At the rev-vdW-DF2 level, Rh(CH$_2$CHCH$_2$)$_3$(ads) → Rh(CH$_2$CHCH$_2$)$_2$(CH$_2$CHCH)(ads) + H(ads) on Rh(111) at a NH precoverage of 3.8 nm⁻² (slab cell with a surface area of 1.57 nm²) (remark: this method missed its lab check on clean surfaces' barriers; any barrier to entering the layer is left out) shows an energy of the transition state relative to the gas-phase reactant of -0.17 eV.

At the RPBE//rev-vdW-DF2 level, the reaction MoH2Cp2* → MoH2(cyclo[CCHCHCHCH])(Cp)* + H* on Mo(110) precovered with 6.8 O per nm² (slab cell with a surface area of 1.75 nm²) shows an energy of the transition state relative to the gas-phase reactant of -0.11 eV and an energy of the transition state less that on the clean surface, both relative to the gas of 1.22 eV.

At the RPBE//rev-vdW-DF2 level, the reaction Ru(cymene)(tmm)* → Ru(CH2C(CH)CH2)(cymene)* + H* on Ru(0001) precovered with 5.0 H per nm² (1.59 nm² cell, cymene: p-cymene, tmm: trimethylenemethane) (remark: the search may have missed a lower arrangement of the layer; any barrier to entering the layer is left out) shows an energy of the transition state relative to the gas-phase reactant of 1.23 eV.

At the RPBE//rev-vdW-DF2 level, the reaction C2H6* → 2 CH3* on Si-terminated hexagonal MoSi2(10-11) (remark: only an estimate, as no saddle converged) shows an energy of the transition state relative to the gas-phase reactant of 2.58 eV.

At the r²SCAN+rVV10//rev-vdW-DF2 level, the reaction N2H4* → 2 NH2* on Ir(111) precovered with 3.9 NH per nm² (1.03 nm² cell) (remark: the same calculation in rev-vdW-DF2 missed its lab check on clean surfaces' barriers; the layer has a lower arrangement that the search missed; the search may have missed a lower arrangement of the layer; any barrier to entering the layer is left out) shows an energy of the transition state relative to the gas-phase reactant of -1.06 eV.

At the RPBE//rev-vdW-DF2 level, the reaction Si$_3$H$_8$* → SiH$_3$SiH$_2$* + SiH$_3$* on Si-terminated IrSi(011) (axes b < a < c) (remark: it probably has a faster way to split; only an estimate, as no saddle converged) shows an energy of the transition state relative to the gas-phase reactant of 0.70 eV.

At the rev-vdW-DF2 level, the reaction Al(CH3CH(CH2)CH3)3* → Al(CH3CH(CH2)CH3)2* + CH3CH(CH2)CH3* on Al-terminated θ-CuAl2(001) precovered with 1.6 dmap per nm² (1.83 nm² cell, dmap: 1-dimethylamino-2-propoxide) (remark: this method missed its lab check on clean surfaces' barriers; the surface itself rearranges; the layer rearranges into a higher form than its reference, and a lower one may exist) shows an energy of the transition state relative to the gas-phase reactant of -0.63 eV.

At the rev-vdW-DF2 level, SiH$_3$I(a) → SiH$_3$(a) + I(a) on the Si-terminated (111) face of TiSi$_2$, Strukturbericht C54 (remark: this method missed its lab check; it probably has a faster way to split) shows an energy of the transition state relative to the gas-phase reactant of -0.12 eV.

According to RPBE//rev-vdW-DF2, the reaction SiCl3N(CH3)2* → N(CH3)2* + SiCl3* on Si-terminated Mo5Si3(110) (remark: only an estimate, as no saddle converged; further bonds break past the saddle) has an energy of the transition state relative to the gas-phase reactant of 1.37 eV.

At the RPBE//rev-vdW-DF2 level, the reaction Al(C2H5)3* → Al(C2H5)2* + C2H5* on Al/Sc-terminated Al3Sc(111) precovered with 10.3 Sc per nm² (1.16 nm² cell) (remark: the saddle has no imaginary mode on a rigid slab; the surface itself rearranges; the program warned about an electronic state) shows an energy of the transition state relative to the gas-phase reactant of -1.36 eV and an energy of the transition state less that on the clean surface, both relative to the gas of -1.55 eV.

At the RPBE//rev-vdW-DF2 level, cleavage of fluorine from surface-bound SiCl$_2$F$_2$, with SiCl$_2$F and F both staying adsorbed, on tetragonal WSi$_2$(112) terminated by silicon shows an energy of the transition state relative to the gas-phase reactant of 1.62 eV.

According to r²SCAN+rVV10//rev-vdW-DF2, the reaction Ni(acac)2* → Ni(CH3C(O)CC(CH3)O)(acac)* + H* on Al/Ni-terminated NiAl(110) precovered with 2.4 CH3 per nm² (1.64 nm² cell, acac: acetylacetonate) (remark: the same calculation in rev-vdW-DF2 missed its lab check on clean surfaces' barriers; any barrier to entering the layer is left out) has an energy of the transition state relative to the gas-phase reactant of -0.24 eV.

At the RPBE//rev-vdW-DF2 level, the reaction SiH3I* → SiH3* + I* on Si-terminated TaSi2(10-12) (remark: it probably has a faster way to split; the saddle is mainly another motion than the bond's breaking) shows an energy of the transition state relative to the gas-phase reactant of 0.50 eV.

According to RPBE//rev-vdW-DF2, the decomposition of adsorbed SiH$_3$N(C(CH$_3$)(NCH(CH$_3$)$_2$))(CH(CH$_3$)$_2$) to adsorbed N,N'-diisopropylacetamidinate and adsorbed SiH$_3$ on the silicon-terminated (111) surface of CoSi$_2$ (iPr-amd: N,N'-diisopropylacetamidinate) has an energy of the transition state relative to the gas-phase reactant of 1.52 eV.